First-principles data

At the r²SCAN+rVV10 level, the band of the Si-O stretch of OH bonded to Si (mixed with the bend of OH bonded to Si; motion of the slab's own bonds; the higher in wavenumber of 2 such; one mode per cell) at the reacting site before the step O-SiHCl2* + H2O → O-SiHCl(OH)* + HCl (earlier: SiHCl3 binds at O-H and loses Cl as HCl) on a-SiO₂ (4.1 OH/nm²) (supercell cross-section 1.5 nm²) (remark: such values missed their lab check in r2SCAN+rVV10; one small patch, and a learned potential made the glass) shows a harmonic wavenumber of 1062 cm-1.